Calculated properties

With r²SCAN+rVV10, we obtain for AgAu2SI (P4/nmm) a total magnetic moment per atom of 0.00 μ_B/atom.
With DFT (r2SCAN), we obtain for Ba4 O9 Ta2 (P321) a total magnetic moment per atom of 0.00 μ_B/atom.
With DFT (PBE), we obtain for cubic perovskite RbZnF3 (Pm-3m) a total magnetic moment per atom of 0.00 μ_B/atom.
With DFT (r2SCAN), we obtain for LiMoF6 (R-3) (remark: the magnetic order is undecided) a total magnetic moment per atom of 0.12 μ_B/atom.
With r²SCAN+rVV10, we obtain for MgMn2Ni6 (Fmmm) a total magnetic moment per atom of 1.20 μ_B/atom.
With DFT (r2SCAN), we obtain for MnFe4CoSi2 (R3m) a total magnetic moment per atom of 1.50 μ_B/atom.
Calculations on Cr1 Mn1 O6 W1 (Pc) with r²SCAN+U yield a total magnetic moment per atom of 0.00 μ_B/atom.
With DFT (r2SCAN), we obtain for Fe1 Li3 Sb2 (I4̄2d) a total magnetic moment per atom of 0.00 μ_B/atom.